Simulation summary

| Formula | System | Method | Remark | Harmonic wavenumber [cm-1] |
|---|---|---|---|---|
| Si(100)-(2×1) with 0.5 ML OH and 0.5 ML H (one of each on every dimer, OH all on one side of the row) | gain peak (mostly the antisymmetric deformation of CH3 bonded to C) in the infrared difference spectrum (after less before, reacting groups only, field normal to the surface, 20 cm-1 line width) of the step O-H* + Hf(NEtMe)4 → O-Hf(NEtMe)3* + HNEtMe, cell area 1.2 nm² | r2SCAN+rVV10 | the product may have lower forms | 1477 |